Simulation summary

When In4GaAlP6 (space group Cm) is calculated with PET-MAD-S 1.6 (machine-learned potential), the θD from elastic constants is 334.9 K.

When rhombohedral MgS2Sc (space group R-3m) is calculated with DFT-r2SCAN, the θD from elastic constants is 550.6 K.

When orthorhombic Sn3Ta2Ti3Zr (space group Amm2) (cell parameters taken from Hf2ZrTi3Sn3) is calculated with DFT-r2SCAN, the θD from elastic constants is 228.7 K.

We ran DFT-PBEsol on rhombohedral Si5Sn (space group R32) and found that its θD from elastic constants is 465.2 K.

When orthorhombic HfPd4ScSi2 (space group Amm2) is calculated with DFT-r2SCAN, the θD from elastic constants is 364.4 K.

When tetragonal Fr2H4Pd (space group I4/mmm) is calculated with DFT-HSE06, the θD from elastic constants is 108.0 K.

When triclinic Li7Sn (space group P-1) is calculated with DFT-r2SCAN, the θD from elastic constants is 291.8 K.

When orthorhombic HfO4Zr (space group Cmmm) is calculated with DFT-r2SCAN, the θD from elastic constants is 541.8 K.

We ran DFT-r2SCAN on tetragonal AlHf2 (space group I4/mmm) and found that its θD from elastic constants is 274.4 K.

When Pd2AuIn (space group P4/mmm) is calculated with DFT-PBEsol, the θD from elastic constants is 282.8 K.

When orthorhombic Ge5Si4Sn (space group Imm2) is calculated with MACE-MPA-0 (machine-learned potential), the θD from elastic constants is 343.6 K.

We ran DFT-PBEsol on rhombohedral Ag3SSe3Ta (space group R3m) and found that its θD from elastic constants is 162.1 K.

We ran DFT-r2SCAN on hexagonal C3In3Lu (space group P63/mmc) and found that its θD from elastic constants is 412.2 K.

We ran MACE-MPA-0 (machine-learned potential) on rhombohedral IrSn (space group R-3m) and found that its θD from elastic constants is 205.0 K.

We ran DFT-r2SCAN on tetragonal Al2CaIn2SrTe8 (space group P422) and found that its θD from elastic constants is 174.3 K.

We ran DFT-HSE06 on triclinic Ga2MnS2Se2 (space group P1) and found that its θD from elastic constants is 264.5 K.

When InTlF6 (space group R-3) (on the lattice of BiTlF6) is calculated with DFT-PBEsol (remark: doubtful: it relaxed to a cell whose proportions differ from the given one's by over 8%), the θD from elastic constants is 234.9 K.

We ran DFT-r2SCAN on orthorhombic AsSbSiZn (space group I212121) and found that its θD from elastic constants is 327.0 K.

We ran DFT-PBEsol on cubic O3Re and found that its θD from elastic constants is 593.1 K. In experiments on it, the Debye temperature is 576.1 K (cubic, single crystal, 293 K, from elastic constants, from Hill average of single-crystal elastic constants, resonance).

When orthorhombic In5La4Se13 (space group Pbam) (cell parameters taken from La4In5S13) is calculated with DFT-PBEsol, the θD from elastic constants is 202.9 K.

When cubic MgMo3 (space group Pm-3n) (cell parameters taken from Mo3Zn) is calculated with HISS, the θD from elastic constants is 400.4 K.

When trigonal CsI3K2 (space group P-3m1) is calculated with DFT-PBEsol, the θD from elastic constants is 115.3 K.

We ran DFT-PBEsol on tetragonal Li3PSe4 (space group I-42m) and found that its θD from elastic constants is 185.9 K.

We ran DFT-r2SCAN on La2HfSn2 (space group Immm) and found that its θD from elastic constants is 243.0 K.